formula; symmetry; case; functional; remark; ¹⁷⁷Hf isotropic hyperfine parameter a_iso [MHz]; ¹⁷⁷Hf anisotropic hyperfine parameter b (A∥ = a + 2b) [MHz]
HfO2; Pca21; N on O's site next to N on O's site, charge +1, spin 1/2, on the O site with 3 Hf at a mean 2.10 Å and the O site with 3 Hf at a mean 2.10 Å, about C1 symmetry, nucleus: Hf with 6 O at 2.04 to 2.25 Å and 1 N at 2.35 Å, 3.2 Å from the atom with the most spin; r2SCAN on HSE06 geometries; "the electron may be partly the host's own; the isotropic part lacks core polarization"; 77.3; 5.19